| crystal | symmetry | method | result |
|---|---|---|---|
| trigonal neptunium vanadium iodide NpVI6 | P-31m | r2SCAN+U+rVV10 | distance to the next valence band of its spin 0.00 eV |
| orthorhombic sodium silver manganese chloride Na2AgMnCl5 | Cmc2_1 | r2SCAN+U | distance to the next valence band of its spin 0.00 eV |
| hexagonal potassium chromium aluminum hydride KCrAlH6 | P-6m2 | r2SCAN meta-GGA | distance to the next valence band of its spin 1.04 eV |
| AgNpO2(SeO3) | P-1 | r2SCAN meta-GGA | distance to the next valence band of its spin 0.00 eV; distance to the valence top of the other spin 0.64 eV |
| triclinic Li2MnV(PO4)2F2 | P-1 | r2SCAN+U | distance to the next valence band of its spin 0.28 eV |
| trigonal magnesium cobalt tin fluoride MgCoSnF6 | P312 | r2SCAN+U | distance to the next valence band of its spin 0.19 eV |
| trigonal rubidium bismuth manganese iodide RbBiMnI6 | P312 | r2SCAN+U+rVV10 | distance to the next valence band of its spin 0.00 eV |
| BaLuCo4O7 | Cc | r2SCAN+U | distance to the next valence band of its spin 0.00 eV |